Calculated properties

HfRhCuSn (F-43m) by r2SCAN → average volume per atom 16.5 Å^3/atom
BeCd2O3 (Imm2), -0.8% biaxial strain in the (001) plane by MACE-MPA-0+D3(BJ) (machine-learned potential) → average volume per atom 12.4 Å^3/atom